{"formula": "intergranular diffusion of Pd along the Σ5 (310)[001] symmetrical tilt boundary in fcc Au", "xc": "PBEsol", "remark": "the same calculation in r2SCAN missed its lab check; may depend on the cell's width", "energy change on segregation from the lowest-energy site in bulk Au (negative if energetically favourable) [eV]": 0.03}